Compound	Space group	Case	Theory	Largest spin moment on one atom [μB]
Ba2NiN2	I4/mmm	-	DFT (PBEsol)	0.940
ScInCrF6	C2	-	DFT-LDA	3.955
Rb2VF2Cl4	C2/m	(110) surface, 11.2 Å film	DFT (PBEsol)	0.763
MnGeCl4	C2/m	two-dimensional (2D) nanosheet, 2-layer slab	MS0	4.555